DFT results

According to r²SCAN, SnSi2Ge3 [P3m1] has a C44 of 45.50 GPa, a Poisson's ratio from the Hill-averaged bulk and shear moduli of 0.210, a HV (empirical estimate) of 7.750 GPa, a longitudinal wave speed cL in a polycrystal of 5.516 km s⁻¹, a transverse wave speed cT in a polycrystalline solid of 3.342 km s⁻¹ and an elastic-constant Debye temperature TD of 383.1 K.

At the r²SCAN level, hedenbergite (CaFeSi2O6) (-0.75% [001] uniaxial strain) shows a longest Si–X distance (X = first-shell neighbor) of 1.683 angstrom and an average strain perpendicular to the loading direction of 0.299 %.